Computed values

Crystal, Symmetry, Functional, Result
rhombohedral Sc4Pt2CuZn, R-3m, DFT-r2SCAN, imaginary part of the interband dielectric function at 3 eV 6.0; imaginary part of the interband dielectric function at 5 eV 12
hexagonal YMg3Cu3, P63/m, DFT-r2SCAN, imaginary part of the interband dielectric function at 3 eV 8.2; imaginary part of the interband dielectric function at 5 eV 4.6
hexagonal LiScGe, P-62m, DFT-r2SCAN, imaginary part of the interband dielectric function at 3 eV 11; imaginary part of the interband dielectric function at 5 eV 7.1
monoclinic Mg2CuGa6, C2/m, DFT-r2SCAN, imaginary part of the interband dielectric function at 0.5 eV 139; imaginary part of the interband dielectric function at 0.75 eV 89; imaginary part of the interband dielectric function at 1 eV 58; imaginary part of the interband dielectric function at 1.25 eV 46; imaginary part of the interband dielectric function at 1.5 eV 44; imaginary part of the interband dielectric function at 2 eV 24